HfZr4N5 in R-3m
functional: a learned potential, on slabs that it relaxed and DFT didn't
area-weighted surface energy of the Wulff shape (MLIP-relaxed slabs, no DFT relaxation): 2.47 J/m^2
surface area share of the dominant form in the equilibrium morphology (slabs relaxed by ML potential, not DFT): 31 %
equilibrium morphology flatness from MLFF-optimised slabs without DFT re-optimisation: 1
elongation of the Wulff construction from slabs optimized with a machine learning interatomic potential but not with DFT: 1.2
sphericity Ψ of the Wulff construction from slabs optimized with a machine-learned interatomic potential and not with DFT: 0.93

La5Pb2As in Pbam, no. 55
functional: r2SCAN+rVV10
calculated band gap: 0.00 eV

Ta4NbC4 in I4/m, no. 87
functional: DFT (PBEsol)
magnetization M: 0.00 μB/atom

double perovskite Sr2YRuO6
functional: r2SCAN meta-GGA
equilibrium crystal shape (ECS) elongation: 1
equilibrium crystal shape (ECS) flatness: 1.02
area fraction of the dominant facet family in the Wulff shape: 27 %
weighted surface energy of the Wulff shape: 1.251 J/m^2
E_form (5 nm NP): -2.595 eV/atom
ECS sphericity: 0.93

Cu2ZrTe3 in C2/m, no. 12, (20-1) surface plane, slab: large
functional: RPBE
*OH adsorption energy ΔE from RPBE: -0.34 eV

La8Ir24GaAl15 in Cmm2, no. 35
functional: r2SCAN meta-GGA
enthalpy of formation: -0.92 eV/atom

spinel ZnCr2O4
functional: r2SCAN+U
B0: 199 GPa
experiment: bulk modulus = 183.1 GPa (spinel)

AlGeP in Imm2, no. 44
functional: HSE06 hybrid DFT
calculated band gap: 1.65 eV

Fe5Pd in Cmmm, no. 65
functional: r2SCAN meta-GGA
rigidity modulus: 77 GPa
Young's modulus E: 203 GPa

Li2NiTiO4 in P2/m, no. 10
functional: r2SCAN+U
volume per atom: 9.0 Å3/atom

Ga4Al2O9 in C2/m, no. 12
functional: DD-r2SCANH with spin-orbit coupling
calculated band gap: 6.35 eV

Y2Ir3Ge5 in Ibam, no. 72
functional: r2SCAN meta-GGA
equilibrium crystal shape (ECS) elongation: 1.11
equilibrium crystal shape (ECS) flatness: 1.08
area fraction of the dominant facet family in the Wulff shape: 20 %
weighted surface energy of the Wulff shape: 1.28 J/m^2
E_form (5 nm NP): -0.600 eV/atom
ECS sphericity: 0.96

KAlMo2O8 in P-3m1
functional: r2SCAN+rVV10, averaged at 300 K
⟨mh*⟩: 2.93 m0

Li4Ca3Si2N6 in C2/m, (100) surface
functional: r2SCAN meta-GGA
γ_surf: 1.33 J/m^2

GdIrCu in Imma, no. 74
functional: r2SCAN+rVV10
remark: the magnetic order is undecided
magnetization M: 2.38 μB/atom

AgIrS2 in P21/m
functional: r2SCAN meta-GGA
rigidity modulus: 29 GPa
Young's modulus E: 80 GPa

HgZnTe2 in P-4m2, no. 115
functional: r2SCAN+rVV10, quasi-harmonic to first order
mean linear thermal expansion coefficient at 300 K from r2SCAN: 7.2 10⁻⁶/K
average linear thermal expansion coefficient from 300 to 1000 K calculated with r2SCAN: 7.5 10⁻⁶/K
mode-averaged Grüneisen parameter at 300 K calculated with the r²SCAN functional: 0.79
r2SCAN thermal pressure coefficient at 300 K: 1.01 MPa/K

NbCoRu in Imma, no. 74, (100) surface plane
functional: r2SCAN meta-GGA
γ_surf: 2.43 J/m^2

Na2ThCl6 in P42/mnm
functional: DD-r2SCANH with spin-orbit coupling
smallest vertical gap relative to the band gap Eg, both from DD-r2SCANH: 0.00 eV

Tc4Al3 in I4/mmm
functional: r2SCAN meta-GGA
magnetization M: 0.00 μB/atom

InGa4Sb5 in R3m, no. 160
functional: HSE06 hybrid DFT
calculated band gap: 0.44 eV

Ag2SnTe2S in Cmc21, no. 36, Pd in an interstitial position
functional: the study of a defect (r2SCAN+rVV10, against HSE06's band edges)
defect formation enthalpy at mid-gap EF under the growth conditions most favourable to the defect: 1.18 eV
interstitial E_f at EF = Eg/2 (elemental chemical potential): 0.14 eV

Sr2MnGaO5 in Ima2
functional: r2SCAN meta-GGA
enthalpy of formation: -2.62 eV/atom

argyrodite-type Ag7TaS6 in Pc, no. 7
functional: r2SCAN meta-GGA
enthalpy of formation: -0.38 eV/atom